Simulation summary

According to MACE-MPA-0 (machine-learned potential), a 2D slab of monoclinic TaSnS4 (space group P2/m) (1-layer) (remark: doubtful: it includes the strain energy of another functional's geometry) has a ΔH_f of -0.67 eV per atom.

According to DFT (PBEsol), La4N3HF2 (space group Pm) has a ΔH_f of -2.05 eV per atom.